DFT results

formula	symmetry	system	theory	remark	total magnetic moment per cell [Bohr magnetons]	highest spin moment of any atom [Bohr magnetons]
Ge4Si	C2/m, monoclinic	neutral germanium-site vacancy (site 4 of 4), 30-atom supercell	DFT (PBEsol)	doubtful	0.197	0.019